* tetragonal Al3Ru2 (I4/mmm), ε_[100] = -2%, uniaxial: PBEsol+DMFT largest long-lived d-shell local moment in the paramagnetic state 0.021 μ_B, instantaneous d-shell moment (maximum over sites) 1.359 μ_B, QP mass enhancement 1.081